Calculated properties

We ran PBEsol on the (010) surface of CaCdS2O8 (Amm2) (6.9 Å film) and found that its electron affinity is 3.75 eV.
When monoclinic In₃Se₂S (Cm, No. 8) is calculated with PBE+D3(BJ), the hole effective mass mh* harmonically averaged over directions is 0.152 mₑ.
We ran WC on neutral Cu at an interstitial site (Cuᵢ) in monoclinic HfGeZrTiO₈ (C2, No. 5) (24-atom cell, μi = μi(pure element)) (remark: doubtful: it includes the strain energy of another functional's geometry) and found that its formation enthalpy is 4.73 eV.
We ran PBEsol on a (101̄0) slab of zirconium(III) nitride (~8 Å thick, outermost N replaced by As) and found that its E_vac − EF is 4.87 eV.